Calculated properties

Compound  Symmetry  Method  Remark  Formation energy per atom [eV per atom]
CdZnMgSe2Te  #1  vdW-DF-cx  doubtful: it includes the strain energy of another functional's geometry  -0.7
RuB2  #59  r2SCAN  -  -0.3
Ta2Se5  #12  r2SCAN  -  -0.5
RbTlSe  R3m  PET-OMAD-S (machine-learned potential)  -  -0.7